Calculated properties

a-Si3N4 with 4.3 NH2/nm² and 4.3 NH/nm², surface N atom (bonded to H and 2 Si; donating an H bond to N; 1.7 Å below the adsorbate-free surface's top heavy atom) beside reacted CF3COOH (split into C2F3O2 (on Si) and H (on N)), adsorbate coverage of 0.86 per nm²; HSE06 ΔSCF on r²SCAN+rVV10 geometries (remark: its lab check passed, but had no case like this; one small patch, and a learned potential made the glass; the surface is metastable, as it has a lower form; other products may be lower); N 1s core-level binding energy (CLBE, from the surface's pre-adsorption vacuum level, aligned to one measured peak) 401.62 eV; EB(N 1s) − EB(substrate N 1s) 0.54 eV
cyclo[C(CCH3)CHCHCHCH] adsorbate on the Si-terminated (111) surface of CoSi2; optB88-vdW//rev-vdW-DF2 (remark: the same calculation in rev-vdW-DF2 missed its lab check); formation energy with CH4(g) and H2(g) as reference states 7.42 eV
otherwise unpassivated Al0.5Ga0.5As(110) surface, reaction CH3* + H* → CH4(g) (recombinative desorption) at two bonded surface atoms (Ga-CH3 and As-H), lateral cell area of 1.36 nm²; ωB97M-V//r²SCAN+rVV10 (remark: not checked against measurements; one random arrangement of the alloy); energy change of reaction, final state = separated products -0.10 eV; energy change of reaction up to the adsorbed products -0.32 eV; ΔE_des of the gaseous product 0.22 eV
gas-phase ion-pair formation e⁻ + GaMe2(SiMe3) → GaMe2⁺ + SiMe3⁻ + e⁻; B2GP-PLYP-D3(BJ)//ωB97X-D3(BJ) (remark: not checked against measurements); 0 K thermochemical limit for the reaction 8.05 eV
Si(100)-(2×1) with each dimer carrying OH on one atom and H on the other, OH always on the same side of the row, reaction O-H* + O-MoO2Cl* → (O)2MoO2* + HCl (later ligand exchange; following O-H* + MoO2Cl2 → O-MoO2Cl* + HCl; the grafted Mo is bonded to one O of the surface), lateral cell area of 1.18 nm²; transition-state theory on r²SCAN+rVV10 (remark: this method missed its lab check on barriers); log10 of the rate constant in s⁻¹ at 100 °C 2.3; log10 of the rate constant in s⁻¹ at 200 °C 4.3; log10 of the rate constant in s⁻¹ at 300 °C 5.6; log10 of the rate constant in s⁻¹ at 400 °C 6.5
HfO2 (polar orthorhombic Pca2₁) doped with La on 18.8% of the cation sublattice and charge-balanced by vacancies on 4.69% of O sites, fully relaxed (zero stress), one Hf26La6O61 SQS realization, single ferroelectric domain, Voigt axes 1 ∥ long lattice vector and 3 ∥ P counted from fluorite; LDA (remark: not checked against measurements; the polar phase is strongly distorted); piezoelectric modulus e33 -0.77 C/m2; piezoelectric modulus e31 -0.65 C/m2; piezoelectric modulus e32 -0.49 C/m2; piezoelectric modulus e15 0.10 C/m2; piezoelectric modulus e24 0.44 C/m2
wurtzite CdS, interstitial Si atom; DD-RSH-CAM (remark: a lower state may be missing; the guest may have taken a host atom's site; this method missed its lab check); (4+/2+) thermodynamic transition level above the valence band edge 1.33 eV; (4+/2+) thermodynamic transition level below the conduction band edge 1.48 eV
α-cristobalite SiO2(101) with 4.9 single silanols per nm², reaction O-HfCl3* + HCOOH → O-HfCl2(O2CH)* + HCl (co-reactant's ligand exchange; following O-H* + HfCl4 → O-HfCl3* + HCl; the grafted Hf is bonded to one O and one OH of the surface), 1.63 nm² cell; RPBE//r²SCAN+rVV10 (remark: not checked against measurements); E_ads of the unreacted molecule (negative = bound) -0.32 eV; energy change on going from the separated reactants to the separated products 0.18 eV; reaction energy from separated reactants to separated products, best site found 0.08 eV; reaction energy from separated reactants to adsorbed products, before desorption 0.26 eV; ΔE_des of the gaseous product -0.08 eV
Si-precovered Rh(111) (9.9 Si per nm²) with adsorbed SiH3SiH2, lateral cell area: 1.01 nm²; r²SCAN+rVV10//rev-vdW-DF2 (remark: the same calculation in rev-vdW-DF2 missed its lab check on clean surfaces; the slab's lower magnetic state isn't used); formation energy with SiH4(g) and H2(g) as reference states -1.03 eV
layered hexagonal (held flat) AlN with Ca on 8.33% of the cation sites and Ti on 8.33% of the cation sites, stress-free, one quasi-random Al40Ca4Ti4N48 cell; GGA-PBEsol (remark: not checked against measurements); energy relative to the wurtzite phase 139.0 meV per formula unit
pair of neutral Sr and Cd atoms in vacuum, collision: head-on, energy: CM frame, electronic state: lowest found; scalar-relativistic Hartree-Fock (remark: not checked against measurements); r_min at 1000 eV 0.684 Å; r_min at 3000 eV 0.4811 Å
an isolated pair of neutral Li and Te atoms, lowest electronic state found, relative to the separate atoms; scalar-relativistic Hartree-Fock (remark: not checked against measurements); potential energy of interaction with the atoms 0.8 Å apart 87.55 eV; potential energy of interaction with the atoms 0.9 Å apart 56.43 eV; potential energy of interaction with the atoms 1 Å apart 37.68 eV; potential energy of interaction with the atoms 1.1 Å apart 25.98 eV; potential energy of interaction with the atoms 1.2 Å apart 18.25 eV; potential energy of interaction with the atoms 1.3 Å apart 12.85 eV
p(2×1)-O/Mo(110) (0.5 ML, threefold hollow), surface Mo atom (bonded to H, O and 10 Mo, and to S of the adsorbate; 1.1 Å below the adsorbate-free surface's top heavy atom) beside reacted BuSH (split into C4H9S (on Mo) and H (on Mo)), adsorbate coverage of 0.89 per nm²; RPBE ΔSCF on r²SCAN+rVV10 geometries (remark: its lab check passed, but had no case like this; other products may be lower); Mo 3d5/2 core-level binding energy (CLBE, Fermi-level reference, aligned to one measured peak) 228.07 eV; EB(Mo 3d5/2) − EB(substrate Mo 3d5/2) 0.18 eV
Se–S bond cleavage on electron attachment to gas-phase SeS giving S⁻ and neutral Se; ωB97M-V//ωB97X-D3(BJ) (remark: not checked against measurements); 0 K thermochemical limit for the reaction 1.63 eV
aqueous oxidation of the Si-Si bond of Si(OSiH3)(SiH3)2-SiH3 (a cluster model of silicon under its native oxide) by H2O2, extra explicit H2O: 3, etchant: 1 mol/L, reaction type: multistep oxidation; ωB97M-V/C-PCM//B3LYP-D4 (remark: this method missed its lab check; the change with temperature is unreliable); log10 of the pseudo-first-order Eyring rate constant per bond in s⁻¹ at 80 °C and 1 mol/L etchant -6.7
splitting of surface-bound CH2C(CH)N into surface-bound CH2CCH and one nitrogen adatom on the nickel/silicon-terminated (010) face of NiSi (b the shortest axis, c the longest); harmonic transition-state theory on rev-vdW-DF2 (remark: this method missed its lab check on barriers); base-10 logarithm of the forward reaction rate constant in s⁻¹ at 200 °C -0.6; base-10 logarithm of the forward reaction rate constant in s⁻¹ at 300 °C 1.9; base-10 logarithm of the forward reaction rate constant in s⁻¹ at 400 °C 3.7; log10 of the reverse rate constant in s⁻¹ at 300 °C, per site at unit coverages -6.0
fragmentation of Ru(CH3CH(CH2)CH3)Cl3 into RuCl3 and CH3CH(CH2)CH3 (all adsorbed) on the aluminum-terminated (100) facet of RuAl; RPBE//rev-vdW-DF2; ETS − EIS, with the adsorbed reactant as initial state 1.24 eV
alpha-quartz GeO2 (P3121), vacancy of O next to a vacancy of O, charge +1, spin 1/2, about C1 symmetry, nucleus: Ge with 4 O at 1.70 to 1.92 Å, part of the defect, 4.74 Å from the atom with the most spin; HSE06 (remark: this charge is never the stable one; the isotropic part lacks core polarization); principal HFCC A(⁷³Ge), smallest in magnitude -0.02 MHz; ⁷³Ge hyperfine principal value A2 (ordered by magnitude) 0.05 MHz; ⁷³Ge principal hyperfine coupling constant (largest in magnitude) 0.05 MHz
low-density amorphous structure of InGaZnO4 at 5.24 grams per cubic centimetre, Ga atom (bonded to 4 O; 3.35 Å from the defect) at interstitial H (charge +1; as a hydroxyl; nearest metals In at 2.4 Å, In at 2.6 Å, Ga at 2.9 Å, Ga at 3.0 Å and Zn at 3.2 Å); HSE06 on r²SCAN geometries (remark: such values missed their lab check; a learned potential made the glass); ⁷¹Ga quadrupole coupling C_Q (eQV_zz/h) 14.2 MHz
H interstitial near the amorphous Al2O3/amorphous In3GaZn2O8 interface, 0.5 Å deep in the amorphous Al2O3 measured from interface #2, number of bonds: 1 to O for charge +1 e, 1 to In and 1 to Zn for charge -1 e; HISS (remark: one site in one model; shallow levels aren't counted; its depth differs with its charge); most stable charge state over the full EF range of the a-In3GaZn2O8 bandgap 1 e
elementary step Ta(N(CH3)2)_ad → Ta_ad + N(CH3)2_ad on silicon-terminated TaSi2(10-12); harmonic transition-state theory on r²SCAN+rVV10//rev-vdW-DF2 (remark: the same calculation in rev-vdW-DF2 missed its lab check on barriers; the surface itself rearranges); base-10 logarithm of the forward reaction rate constant in s⁻¹ at 200 °C -1.0; base-10 logarithm of the forward reaction rate constant in s⁻¹ at 300 °C 1.2; base-10 logarithm of the forward reaction rate constant in s⁻¹ at 400 °C 2.7; log10 of the reverse rate constant in s⁻¹ at 300 °C, per site at unit coverages 9.1
substitutional nitrogen impurity (N_O) in amorphous In-Ga-Zn-O of composition In:Ga:Zn = 4:1:1, O site originally coordinated by three In atoms at 2.08, 2.12 and 2.13 Å; HSE06 (remark: a learned potential made the glass; not checked against measurements, and a related check on crystals missed; one site in one model); reaction energy Er for occupying the vacant O site from ½N2 (charge state going from 0 to -1, electron chemical potential at the CBM, negative if downhill) 1.79 eV; reaction energy Er for occupying the vacant O site from ½N2 (charge state going from +2 to -1, electron chemical potential at the CBM, negative if downhill) 2.21 eV
AlNi (Pm-3m), [100] compression with full transverse and shear relaxation; GGA-PBEsol; compressive load per unit instantaneous area at 0.8% axial shortening 0.92 GPa; compressive load per unit instantaneous area at 2% axial shortening 2.44 GPa; compressive load per unit instantaneous area at 4% axial shortening 5.53 GPa; compressive load per unit instantaneous area at 6% axial shortening 9.33 GPa; compressive load per unit instantaneous area at 8% axial shortening 14.0 GPa; compressive load per unit instantaneous area at 10% axial shortening 19.6 GPa
Br3MoO (P21/c); RPBE//rev-vdW-DF2 (remark: not checked against measurements; open d shells are described poorly without a U); enthalpy of formation (from solid Mo and O₂ gas and Br₂ gas) -0.9 eV atom⁻¹